Computed values

Calculations on ordered Cs0.5Li0.5BBr4 (space group R-3) with r2SCAN+rVV10 yield a hole effective mass in the ab plane of 5.7 m₀ and a m*h,∥c of 4.3 m₀.
Calculations on Ag7S2BrCl2 (space group Imm2) with r²SCAN yield a m*h,∥c of 0.60 m₀ and an effective hole mass parallel to a of 2.7 m₀.
With r²SCAN, we obtain for LaBi2O4Br (space group P4/mmm) a hole effective mass in the ab plane of 1.0 m₀ and a m*h,∥c of 1.2 m₀.
Calculations on SrAl2O4 (space group P21) with r²SCAN yield a hole effective mass at 5° from the normal to the ab plane of 4.7 m₀, a hole eff. mass (b direction) of 6.5 m₀ and a valence-band hole effective mass at an angle of 5° to a of 15 m₀.
Calculations on ordered In0.25Ga0.25Al0.5Cl2 (space group P-3m1) with r2SCAN+rVV10 yield a hole effective mass in the ab plane of 4.6 m₀ and a m*h,∥c of 8.8 m₀.
With r2SCAN+rVV10, we obtain for HgGeS3 (space group P-1) a m* of holes at 16° from the c-axis of 1.2 m₀, a hole effective mass at 18° from [11−1] of 2.0 m₀ and a hole effective mass at 20° from the normal to the bc plane of 6.7 m₀.
Calculations on Ag2GaAlTe4 (space group I-4) with r2SCAN+rVV10 yield a hole effective mass in the ab plane of 0.61 m₀ and a m*h,∥c of 0.34 m₀.
Calculations on LaTaON2 (space group Fmmm) with r²SCAN yield a m*h,∥c of 0.75 m₀, a hole eff. mass (b direction) of 0.85 m₀ and an effective hole mass parallel to a of 7.7 m₀.
With r2SCAN+rVV10, we obtain for K2AuU2Se6 (space group C2/m) a hole eff. mass (b direction) of 1.6 m₀ and a valence-band hole effective mass at an angle of 2° to a of 5.7 m₀.
Calculations on TlSn2VF8 (space group P-1) with r2SCAN+U yield a hole effective mass at 30° from [11−1] of 3.1 m₀, a hole effective mass at 26° from [101] of 6.5 m₀ and a hole effective mass at 8° from [1−1−1] of 16 m₀.
With r2SCAN+rVV10, we obtain for NaAgUSe3 (space group Cmcm) an effective hole mass parallel to a of 1.9 m₀, a m*h,∥c of 2.0 m₀ and a hole eff. mass (b direction) of 4.4 m₀.
With r²SCAN, we obtain for Cs3SbBr2F6 (space group C2/m) a m*h,∥c of 4.0 m₀, a hole eff. mass (b direction) of 4.4 m₀ and an effective hole mass parallel to a of 48 m₀.
With r2SCAN+rVV10, we obtain for Tl6PbCl8 (space group R-3) a hole effective mass in the ab plane of 1.9 m₀ and a m*h,∥c of 2.1 m₀.
With r2SCAN+rVV10, we obtain for C13H10BrN3 (space group P2_1) an effective hole mass parallel to a of 1.5 m₀ and a hole eff. mass (b direction) of 9.9 m₀.
Calculations on NaTiO(AsO4) (space group P2_1/c) with r²SCAN yield a hole effective mass at 6° from [101] of 2.8 m₀, a hole effective mass at 11° from [10−1] of 7.0 m₀ and a hole eff. mass (b direction) of 11 m₀.
Calculations on ordered Cs0.5Rb0.5CaBi (space group P4mm) with r2SCAN+rVV10 yield a hole effective mass in the ab plane of 2.3 m₀ and a m*h,∥c of 14 m₀.